Computed values

* TlAuI6(100) (C2/m, monoclinic), 21.6 Å film: HSE06 ionization potential 6.27 eV
* Zr4N, (110) thin film, about 11 Å thick: HSE06 density of states within about 0.2 eV of the Fermi level 0.642 states/eV per atom
* In3Se4 (R-3m, rhombohedral), rhenium incorporated on the indium sublattice (ReIn) (3-fold site), 1 in 12: rVV10 density of states within about 0.4 eV of the Fermi level 0.301 states/eV per atom, spin polarisation near the Fermi level -7.19 %, net spin moment of the cell 1.541 μB, largest spin moment on one atom 0.994 μB
* Sc2Pt8As (P4/mmm), P substituting for As, 1 in 4: HSE06 (remark: doubtful: it includes the strain energy of another functional's geometry) substitution energy -0.57 eV
* CoCu6Al (R-3m, rhombohedral): r2SCAN density of states within about 0.2 eV of the Fermi level 0.336 states/eV per atom, spin polarisation near the Fermi level -10.34 %, largest spin moment on one atom 1.926 μB
* Y2Au3Ga4Al (C222, orthorhombic), lithium incorporated on the gallium sublattice (LiGa) (site 3 of 3), 1 in 12: vdW-DF-C09 (remark: doubtful: it includes the strain energy of another functional's geometry) substitution energy 0.64 eV
* Sn5Ge4Si3 (Pm, monoclinic): r2SCAN lattice constant a 7.377 Å, lattice constant b 4.228 Å, lattice constant c 10.37 Å
* Ag5In3 (Cmmm, orthorhombic): vdW-DF2 density of states within about 0.4 eV of the Fermi level 0.362 states/eV per atom